Calculated properties

1. CsRbHOI [Cm, no. 8]: r2SCAN ΔH_f -1.6 eV atom⁻¹
2. antiperovskite K3OBr: r2SCAN average volume per atom 28 Å3/atom
3. Rh2IrSb [I4/mmm, no. 139], in the Rh2CoSb lattice: PBEsol+SOC average DOS within approximately ±0.2 eV of the Fermi level 1.249 states/eV per atom
4. In4AlPSb4 [I-4m2, no. 119]: PBEsol compression modulus 48 GPa
5. KRbMg2As2 [P4mm, no. 99]: PBEsol compression modulus 27 GPa
6. Ta2WMoAs4 [Amm2, no. 38], in the Ta2WMoP4 lattice: r2SCAN calculated bandgap 0.0 eV
7. Ga3B4P7 [R3m, no. 160]: PBEsol (remark: without LO-TO splitting) highest-frequency Γ mode without LO–TO splitting 750 1/cm
8. ZrMoN [P4/nmm, no. 129]: r2SCAN average volume per atom 13 Å3/atom